{"formula": "AlSb", "sg": "F-43m", "case": "interstitial Mg, charge +2", "xc": "PBEsol", "isotropic on-site force constant of Mg [eV/Å²]": 3.7}